Computed values

formula & symmetry & case & functional & result \\
\hline
SnSTe & No. 109 & neutral S on the Sn site, calculated in a cell of 24 atoms & r2SCAN meta-GGA & mean outward shift of the defect site's first shell of neighbours 0.097 Å; largest shift of a host atom 0.341 Å \\
La3CuAl3Si2 & No. 157 & - & MS0 & density of states within about 0.4 eV of the Fermi level 0.432 states/eV per atom \\